First-principles data

According to DFT (r2SCAN), Cs8Nb2O9 in P-1, triclinic has a formation energy of -2.16 eV/atom. At the PBEsol level, Si: silicon with 1 B added and 3 Si removed, in charge state −2, structure c0a109 shows a relative energy (starting structure = 0) of 0.02 eV. At the hybrid DFT (HSE06) level, 3R-WS2 shows a theoretical energy band gap of 1.63 eV. As measured, it has an optical gap of 2.07 eV (3R). At the r2SCAN+rVV10 level, TlCu3O2 in R-3m, rhombohedral shows an atomic volume of 16.4 A^3/atom. According to r2SCAN+rVV10, the (10-10) face of ThPt3Al2 in P6/mmm, hexagonal has a surface formation energy of 1.98 J/m2. According to PBE barriers and bonds in kinetic Monte Carlo, Cu on Cu(100), at 400 K and 4 ML/s has a log₁₀(N_isl/cm⁻²) of 12.75 and a fraction of the seed layer still exposed at 1 ML of 7.82 %. According to RPBE, the (131) face of RhCu4Zn in Cmmm, orthorhombic has a DFT-RPBE adsorption energy E_ads of C of 2.85 eV. According to DFT (PBE), the (001) face of CsRu2As2 in I4/mmm, tetragonal has a surface formation energy of 0.25 J/m2.